{"formula": "bare Cu(111)", "case": "reaction Ru(dmbd)(CO)3 → Ru(dmbd)(CO)2* + CO* (Ru(dmbd)(CO)3 = tricarbonyl(2,3-dimethylbutadiene)ruthenium) at a full inhibitor layer of 3-hexyne (bound by hexyne → C6H9* + ½ H2; 2.7 per nm²), 1.48 nm² cell", "xc": "optB88-vdW//r2SCAN+rVV10", "remark": "not checked against measurements", "ΔETS (vs. separated reactants) [eV]": 0.99, "activation barrier from the adsorbed state [eV]": 1.76, "final-state energy with products adsorbed, relative to reactants at infinite separation [eV]": 0.14}